Computed values

According to r2SCAN, Mo₄Si (I4/mmm) has a mean atomic volume of 15.4 A^3/atom.

According to r2SCAN, Mg₃MoN₄(101) surface (Fmm2) (remark: may be polar) has a specific surface energy of 1.19 J/m^2.